DFT (r2SCAN) gives Dy2Cd7 (space group P-3m1) a shear elastic modulus of 19 GPa and an E-modulus of 52 GPa. DFT (r2SCAN) gives La2Pt3GaSi4 (space group P-4m2) a ρ_calc of 9.43 g/cm³, an energy above the convex hull of competing phases of -12 meV/atom, a crystal binding energy relative to isolated atoms of 5.71 eV/atom and a N(E_F) of 0.32 per eV per atom. r2SCAN+rVV10 predicts that Sr2(CN2)F2 (space group Cmce) has a ρ_calc of 4.08 g/cm³, an energy above the convex hull of competing phases of 6 meV/atom and a crystal binding energy relative to isolated atoms of 5.69 eV/atom. DFT (r2SCAN) gives a neutral N vacancy in Ca3Ga2N4 (space group C2/c) a change in net magnetic moment per vacancy of 1 μB.